Simulation summary

* C6H2Br2N2O (P212121), at 1 GPa: HSE12s calculated lowest direct band-gap energy E_dir 2.672 eV
* Zn8SSe2Te5 (Pmm2): DFT-HSE06 calculated lowest direct band-gap energy E_dir 1.687 eV
* Pt1 S8 Ti3 (No. 166): r2SCAN+D3(BJ) calculated lowest direct band-gap energy E_dir 0.316 eV
* B4 N3 P1 (No. 38): HSE03 calculated lowest direct band-gap energy E_dir 1.202 eV